First-principles data

1. Zn4SSe2Te (Amm2): SCAN calculated bandgap energy 1.0 eV